YAl (Pm-3m)
functional: r2SCAN
reflectance at 450 nm: 58 %
reflectance at 550 nm: 63 %
reflectance at 633 nm: 62 %
reflectance at 650 nm: 62 %